Computed values

Pt2ZrMg (Fm-3m, No. 225), (110) surface plane, top layer Pt2ZrMg, then Pt2ZrMg
functional: DFT-r2SCAN
outward relaxation of surface Mg atoms relative to the slab center: 0.14 Å
outward relaxation of surface Zr atoms relative to the slab center: -0.09 Å
outward relaxation of surface Pt atoms relative to the slab center: -0.19 Å